When GeBi2S2Te2 [Pmm2] (at 0.5 GPa) is calculated with DFT (PBEsol), the volume is 28.4 Å^3/atom.
When V4AuAlGe2 [P-6m2] is calculated with r2SCAN meta-GGA, the volume is 14.6 Å^3/atom.